Simulation summary

clean monoclinic HfO2(-111) surface, C atom (bonded to 3 H and C) of intact adsorbed EtSH, 0.76 nm⁻² coverage
functional: r2SCAN ΔSCF on r2SCAN+rVV10 geometries
remark: its lab check passed, but had no case like this; at best metastable, as a reacted form is lower
C 1s XPS peak position on a binding-energy scale zeroed at the adsorbate-free surface's vacuum level and calibrated with one measured line: 290.22 eV

a-SiO2 (4.1 OH/nm²), C atom (in C4H8O; bonded to 3 H and C) of reacted butanal (inserted into a surface Si-O bond), 0.69 nm⁻² coverage
functional: PBEsol ΔSCF on r2SCAN+rVV10 geometries
remark: its lab check passed, but had no case like this; one small patch, and a learned potential made the glass; the surface is metastable, as it has a lower form; other products may be lower
C 1s XPS peak position on a binding-energy scale zeroed at the adsorbate-free surface's vacuum level and calibrated with one measured line: 290.22 eV

2×1-reconstructed Si(100) slab with both atoms of every dimer singly H-terminated, C atom (in C5H3F6O2; bonded to H and 2 C) of reacted hexafluoroacetylacetone (enol) (turned into C5H3F6O2 (with H from the slab, on Si)), 0.85 nm⁻² coverage
functional: HSE06 ΔSCF on r2SCAN+rVV10 geometries
remark: its lab check passed, but had no case like this; other products may be lower
C 1s XPS peak position on a binding-energy scale zeroed at the adsorbate-free surface's vacuum level and calibrated with one measured line: 289.53 eV

Mo(110)-(2×1)-O (θ = 1/2, 3-fold hollow sites), C atom (bonded to 3 H and O) of intact adsorbed SiMe3(OMe), 0.89 nm⁻² coverage
functional: RPBE ΔSCF on r2SCAN+rVV10 geometries
remark: its lab check passed, but had no case like this; at best metastable, as a reacted form is lower
C 1s core-level binding energy (CLBE, Fermi-level reference, aligned to one measured peak): 286.12 eV

clean NiSi(010) (Pnma setting, b the shortest axis), C atom (bonded to H, C and S, and to Ni of the surface) of intact adsorbed thiophene, 0.89 nm⁻² coverage
functional: RPBE ΔSCF on r2SCAN+rVV10 geometries
remark: its lab check passed, but had no case like this; the thin slab distorts; the surface is metastable, as it has a lower form
C 1s core-level binding energy (CLBE, Fermi-level reference, aligned to one measured peak): 284.87 eV

bare Ru(0001) slab, C atom (bonded to 2 O and C, and to Ru of the surface) of intact adsorbed CF3COOH, 0.99 nm⁻² coverage
functional: RPBE ΔSCF on r2SCAN+rVV10 geometries
remark: its lab check passed, but had no case like this
C 1s core-level binding energy (CLBE, Fermi-level reference, aligned to one measured peak): 286.23 eV

clean RuAl(110), C atom (in C2H6Al; bonded to 3 H and Al) of reacted AlHMe2 (split into C2H6Al (on Ru) and H (on Ru)), 1.00 nm⁻² coverage
functional: r2SCAN ΔSCF on r2SCAN+rVV10 geometries
remark: its lab check passed, but had no case like this; other products may be lower
C 1s core-level binding energy (CLBE, Fermi-level reference, aligned to one measured peak): 283.45 eV

clean AlN(10-10), C atom (bonded to 3 H and Si; one of 3 alike) of intact adsorbed SiMe3(NMe2), 1.08 nm⁻² coverage
functional: HSE06 ΔSCF on r2SCAN+rVV10 geometries
remark: its lab check passed, but had no case like this; at best metastable, as a reacted form is lower
C 1s XPS peak position on a binding-energy scale zeroed at the adsorbate-free surface's vacuum level and calibrated with one measured line: 289.19 eV

bare CoSi2(111), ending in a Si-Co-Si trilayer, C atom (bonded to 2 H, C and Al, and to Co of the surface) of intact adsorbed AlEt3, coverage 0.91 per nm²
functional: r2SCAN ΔSCF on r2SCAN+rVV10 geometries
remark: its lab check passed, but had no case like this; at best metastable, as a reacted form is lower
C 1s core-level binding energy (CLBE, Fermi-level reference, aligned to one measured peak): 283.92 eV

bare W(110), C atom (bonded to 2 H and 2 C) of intact adsorbed EtCOOH, coverage 0.88 per nm²
functional: RPBE ΔSCF on r2SCAN+rVV10 geometries
remark: its lab check passed, but had no case like this
C 1s core-level binding energy (CLBE, Fermi-level reference, aligned to one measured peak): 285.04 eV

bare Ir(111) slab, C atom (bonded to 3 H and N; one of 6 alike) of intact adsorbed HfCp(NMe2)3, 0.98 nm⁻² coverage
functional: r2SCAN ΔSCF on r2SCAN+rVV10 geometries
remark: its lab check passed, but had no case like this
C 1s core-level binding energy (CLBE, Fermi-level reference, aligned to one measured peak): 285.30 eV

bare Cu(111) slab, C atom (in C5CrO5; bonded to O and Cr, and to Cu of the surface; one of 4 alike) of reacted Cr(CO)6 (split into C5CrO5 (on Cu) and CO (on Cu)), 1.14 nm⁻² coverage
functional: r2SCAN ΔSCF on r2SCAN+rVV10 geometries
remark: its lab check passed, but had no case like this; other products may be lower
C 1s core-level binding energy (CLBE, Fermi-level reference, aligned to one measured peak): 285.99 eV

(0001)-oriented β-Si3N4 with surface concentrations of 6.0 × 10¹⁴ NH2/cm² and 6.0 × 10¹⁴ NH/cm², C atom (in C9H17N2Zr; bonded to 3 H and N; one of 4 alike) of the adsorbed product of the step N-H* + ZrCp(NMe2)3 → N-Zr(C5H5)(NMe2)2* + HNMe2, 0.67 nm⁻² coverage
functional: r2SCAN ΔSCF on r2SCAN+rVV10 geometries
remark: its lab check passed, but had no case like this; the product may have lower forms
C 1s XPS peak position on a binding-energy scale zeroed at the adsorbate-free surface's vacuum level and calibrated with one measured line: 289.76 eV

clean NiAl(110), C atom (bonded to 2 O, and to Ni of the surface) of intact adsorbed CO2, 1.08 nm⁻² coverage
functional: PBEsol ΔSCF on r2SCAN+rVV10 geometries
remark: its lab check passed, but had no case like this; at best metastable, as a reacted form is lower
C 1s core-level binding energy (CLBE, Fermi-level reference, aligned to one measured peak): 286.75 eV

clean c-TaN(100) with a distorted structure, C atom (bonded to 3 H and O) of intact adsorbed MeOH, 0.65 nm⁻² coverage
functional: r2SCAN ΔSCF on r2SCAN+rVV10 geometries
remark: its lab check passed, but had no case like this; the thin slab distorts; the surface is metastable, as it has a lower form; the slab is probably too thin, so it may be 0.4 eV off
C 1s core-level binding energy (CLBE, Fermi-level reference, aligned to one measured peak): 287.78 eV

gaseous thiophene, C atom (bonded to H and 2 C; one of 2 alike), isolated molecule
functional: PBEsol ΔSCF on r2SCAN+rVV10 geometries
C 1s BE (vs. E_vac, one-point calibration to experiment): 290.52 eV
C 1s chemical shift referenced to the carbon atom bonded to 4 H in the free CH4 molecule: -0.32 eV